AgCu2Al2 in P4/mbm, (100) surface, 10.7 Å film by r2SCAN => γ_surf 1.18 J/m^2
BaPd3Ga4 in P4/mmm, No. 123 by LDA => DOS within ~0.4 eV of EF 0.454 states/eV per atom, Hill-averaged shear modulus GH 19.38 GPa, Young's modulus E in the Hill approximation 54.42 GPa, elastic stiffness c11 144.1 GPa, elastic stiffness c12 52.53 GPa, elastic stiffness c13 82.23 GPa
CuSnAsS4 in Imma, No. 74, V_S^{×} (2-fold site), supercell size: 28 atoms by PBEsol => theoretical energy gap between occupied and unoccupied states 0.000 eV
MgLaRu in P31m, No. 157, H_i^{×}, supercell size: 27 atoms by PBEsol => DOS within ~0.4 eV of EF 0.546 states/eV per atom
SrRhAs in P6_3/mmc, No. 194, (11-20) surface, d_slab = 8.3 Å by r2SCAN => γ_surf 0.97 J/m^2
MgCdHg2Se4 in I-42m by rev-vdW-DF2 => theoretical energy gap between occupied and unoccupied states 0.122 eV
TiMo3S4Se4 in P3m1, No. 156, Cl_S (site 1 of 4), 1 in every 16 substituted by rVV10 => DOS within ~0.4 eV of EF 0.313 states/eV per atom
rock-salt LaS in Fm-3m, No. 225, V_S^{×}, supercell size: 32 atoms by r2SCAN => mean outward displacement of first-shell atoms from the defect site 0.036 Å, largest atomic shift in the host crystal 0.036 Å
U2Ir2Sn in P4/mbm, No. 127, (100) surface, d_slab = 3.8 Å by PBEsol+SOC => γ_surf 1.94 J/m^2
Ba2Pd3AuSn4 in P-4m2, No. 115, Pd_i^{×}, supercell size: 30 atoms by PBEsol => DOS within ~0.4 eV of EF 0.503 states/eV per atom
Ag3Zn2Al6 in R-3m by AM05 => DOS within ~0.4 eV of EF 0.333 states/eV per atom
Hf2PtSi2 in P4/mbm, (100) surface, 6.3 Å film by HSE03+SOC => theoretical minimum vertical band gap 0.456 eV
RbCoBiCl6 in P312 by HISS => theoretical band-gap energy 5.01 eV
TiGa2F8 in C2/m, No. 12, (010) surface, d_slab = 3.4 Å by HISS+SOC (remark: doubtful: it includes the strain energy of another functional's geometry) => γ_surf 0.74 J/m^2
Co3PtNi2 in P3m1, No. 156, (11-20) surface, d_slab = 7.7 Å by r2SCAN => DOS within ~0.2 eV of EF 0.875 states/eV per atom, spin polarisation of the electronic states near the Fermi level -65.08 %, highest spin magnetic moment among all atomic sites 2.147 μ_B
Fe13Co3 in P4/mmm, neutral Fe-on-Co antisite (site 3 of 3), 32-atom cell, Fe-rich by MACE-MPA-0 (machine-learned potential) => defect formation enthalpy ΔHf 0.04 eV
AgZnVO4 in I-4, No. 82, (100) surface, d_slab = 7.6 Å by r2SCAN => γ_surf 0.55 J/m^2
Ru3CoAl4 in P4/mmm, No. 123, V_Al^{×} (8-fold site), 32-atom supercell, referenced to the pure elements by PET-MAD-S 1.6 (machine-learned potential) => defect formation enthalpy ΔHf 4.63 eV
AgAlO2 in P63/mmc, Ru substituting for Ag, 1 in 8 by PBEsol => net spin magnetic moment per cell 2.934 μ_B, highest spin magnetic moment among all atomic sites 2.128 μ_B
Sc3Ru3Ge2Si in P-62m, (10-10) surface, 17.9 Å film by r2SCAN => avg. NN distance rNN 2.559 Å, slab thickness between the outermost nuclei 16.61 Å, shortest interatomic contact 2.380 Å
Sr3Ti2RuO9 in Cmmm, No. 65, Nb_Ti, 1 in every 4 substituted by r2SCAN+D3(BJ)-ATM (remark: doubtful: it includes the strain energy of another functional's geometry) => substitutional energy 0.71 eV
CrVP2O8F2 in P-1, No. 2 by HSE06 (remark: doubtful) => theoretical maximum gap around the Fermi energy 1.010 eV
Y3AgZn2 in P4/mmm, No. 123 by PBEsol => lowest q = 0 optical phonon frequency ν_opt (minus sign if imaginary) 75.70 cm-1
Ba2H3Br in P-3m1, No. 164, Se_Br, 1 in every 9 substituted by r2SCAN+D4 (remark: doubtful: the k-mesh, or the interpolation on it, may be too coarse) => net spin magnetic moment per cell 0.482 μ_B, highest spin magnetic moment among all atomic sites 0.055 μ_B
Y4C5 in Pbam, No. 55, P_C (site 1 of 3), 1 in every 20 substituted by vdW-DF2 (remark: doubtful: the cells may differ in a second way, such as a distortion that only some of them made, so their differences needn't come from the stated change) => DOS within ~0.4 eV of EF 0.353 states/eV per atom
HfAgGe2 in P4/nmm, No. 129, (100) surface, d_slab = 5.8 Å by r2SCAN+SOC => DOS within ~0.2 eV of EF 0.547 states/eV per atom
Au4Ag5 in I4/mmm, (110) surface, 12.2 Å film by PBEsol => DOS within ~0.2 eV of EF 0.304 states/eV per atom
Ta2Si in I4/mcm, No. 140, K_Ta, 1 in every 16 substituted by PBEsol => substitutional energy 5.66 eV
InAl7P4As4 in Pm, neutral As-on-Al antisite (site 7 of 7), 32-atom cell by HSE06 => theoretical maximum gap around the Fermi energy 0.516 eV, theoretical energy gap between occupied and unoccupied states 0.516 eV
K2SiP2 in Ibam, No. 72, Al_Si, 1 in every 6 substituted by vdW-DF-cx (remark: doubtful: it includes the strain energy of another functional's geometry) => substitutional energy 0.14 eV
TaMnTe2 in P2_1/c, No. 14 by rVV10 (remark: without LO-TO splitting) => highest optical phonon frequency at Γ 309 cm-1
SnS2 in Fd-3m, No. 227, Te_S, 1 in every 32 substituted by MACE-MPA-0 (machine-learned potential) => substitutional energy 0.71 eV